Simulation summary

ThSb3N (space group P4/nmm) by r2SCAN+rVV10 => enthalpy of formation -0.8 eV per atom
tetragonal scandium tellurate (space group P42/mnm, #136) by HSE06 => enthalpy of formation -2.6 eV per atom
tetragonal Nb1 P1 Si1 (space group P4/nmm, #129) by r2SCAN => enthalpy of formation -0.7 eV per atom
orthorhombic Ga5 Ru4 Ti1 (space group Cmmm, #65) by r2SCAN => enthalpy of formation -0.5 eV per atom
orthorhombic Ba4 Ni3 O10 (space group Cmce, #64) by r2SCAN => enthalpy of formation -2.0 eV per atom
tetragonal Cs1 Ni25 Sn5 Te10 (space group P4/mmm, #123) by r2SCAN+rVV10 => enthalpy of formation -0.2 eV per atom
monoclinic O6 Sn1 Ti2 (space group C2/m, #12) by HSE06 => enthalpy of formation -2.6 eV per atom
monoclinic ordered Mg0.8Zn0.2S (space group P21, #4) by r2SCAN => enthalpy of formation -1.5 eV per atom
orthorhombic lanthanum dititanate (space group Cmc21, #36) by HSE06 => enthalpy of formation -3.5 eV per atom
hexagonal ordered BeSe0.75S0.25 (space group P63mc, #186) by HSE06 => enthalpy of formation -1.0 eV per atom
orthorhombic Ge2 Sc1 Se6 V1 (space group Fdd2, #43) by r2SCAN+rVV10 => enthalpy of formation -0.8 eV per atom
Sr2Mn2OF6 (space group Fd-3m) by r2SCAN+rVV10 => enthalpy of formation -3.3 eV per atom
orthorhombic Ge5 La2 Ni3 (space group Ibam, #72) by r2SCAN => enthalpy of formation -0.7 eV per atom
trigonal Cu1 Ga1 S4 Sr1 Zn1 (space group P31, #144) by r2SCAN => enthalpy of formation -1.2 eV per atom
monoclinic O9 Sc1 Sr2 V2 (space group P21/m, #11) by r2SCAN => enthalpy of formation -3.0 eV per atom
cubic Cr1 Ge1 O6 Sr2 (space group Fm-3m, #225) by r2SCAN+U => enthalpy of formation -2.6 eV per atom
InN (space group P63mc) by r2SCAN => enthalpy of formation -0.1 eV per atom [lab value: InN (wurtzite, P63mc): formation enthalpy -21 kJ/mol (298 K)]
AlNp6O12 (space group R-3) by r2SCAN => enthalpy of formation -3.5 eV per atom
cubic Ge5 Hf3 O24 Sr8 (space group Pm-3m, #221) by r2SCAN => enthalpy of formation -2.9 eV per atom
orthorhombic Al3 Cu1 O6 (space group Pna21, #33) by r2SCAN => enthalpy of formation -2.6 eV per atom
monoclinic Ba1 Mn3 O14 P4 (space group P21/c, #14) by r2SCAN+U => enthalpy of formation -2.6 eV per atom
orthorhombic ordered GaSb0.75As0.25 (space group Pmn21, #31) by r2SCAN+rVV10 => enthalpy of formation -0.2 eV per atom
tetragonal Ba1 Fe1 O5 Y1 Zn1 (space group P4mm, #99) by HSE06 => enthalpy of formation -2.5 eV per atom
orthorhombic Ag1 La1 O3 (space group Pbcm, #57) by r2SCAN => enthalpy of formation -2.0 eV per atom